Within strained cells' levels (r2SCAN, without spin-orbit coupling), the cadmium beryllium telluride Cd3BeTe4 [P-43m] is found to have a deformation potential Ξ of the conduction band of 5.7 eV.

the gallium hafnium nitride Ga2Hf5N3 [R-3m] was studied in r²SCAN, where its volume equals 14.6 Å^3/atom.